Computed values

formula & case & theory & remark & solute-induced increase in specific grain boundary resistance [fΩ m²] & areal resistance [fΩ m²] & average reflection probability R [%] & Landauer conductance per unit cross-sectional area [×10¹⁵ S/m²] \\
\hline
Al at the Σ9 (114)[1-10] symmetric tilt grain boundary in fcc Ir & substituting for Ir, 0.8 solute atoms per nm² & LAK + Landauer transport & the same calculation in r2SCAN missed its lab check on pure metals' clean boundaries; a lower structure may exist; may not be converged & 0.031 & 0.600 & 54.7 & 0.9115 \\
P-substituted Σ5 (210)[001] STGB (Al site) of CsCl-type NiAl & solute coverage 5.45 atoms/nm² & LAK + Landauer transport & the same calculation in r2SCAN missed its lab check on pure metals' clean boundaries; may not be converged & 0.168 & 1.02 & 50.8 & 0.4988 \\